Calculated properties

- CsSmSiS₄ in P2₁2₁2₁: r²SCAN+rVV10 high-frequency edge of the phonon DOS 587 1/cm, highest longitudinal-optic mode frequency at the Brillouin zone centre 587 1/cm, mean phonon frequency 219 1/cm, first-moment Debye temperature 420 K, width of the largest phonon bandgap 95 1/cm, zero-point vibrational energy 40.7 meV per atom
- langasite-type Ba₃Zn₃(TeO₆)(PO₄)₂, at 300 K: r2SCAN meta-GGA phonon frequency at which cumulative κ_lat reaches 50% of the total 40 1/cm, phonon frequency at which cumulative κ_lat reaches 90% of the total 183 1/cm
- gamma-Er₂Si₂O₇, at 600 K: r2SCAN meta-GGA phonon frequency at which cumulative κ_lat reaches 50% of the total 53 1/cm, phonon frequency at which cumulative κ_lat reaches 90% of the total 237 1/cm
- BaGe₇P₁₂ in R3̄, at 300 K: r2SCAN meta-GGA 50% thermal conductivity accumulation frequency at 100 nm grain size 68 1/cm, 90% thermal conductivity accumulation frequency at 100 nm grain size 154 1/cm